| Crystal | Case | Theory | Remark | Shortest C-Si distance (adsorbate C, surface Si) [Å] | Shortest C-Co distance (adsorbate C, surface Co) [Å] |
|---|---|---|---|---|---|
| C adatom on Co/Si-terminated CoSi(100) pre-dosed with CO at 3.4 nm⁻² | slab cell with a surface area of 1.17 nm² | rev-vdW-DF2 | the surface itself rearranges | 1.81 | 1.97 |